Simulation summary

TiN(001)/N-terminated tungsten carbide-type TaN(0001) stack by r2SCAN+rVV10 -> reversible work per unit area to separate the interface into two free surfaces 3.64 J/m², work of adhesion (limited to the metal's work of cohesion) 3.56 J/m², Young's contact angle 0 deg, interfacial separation 1.91 angstrom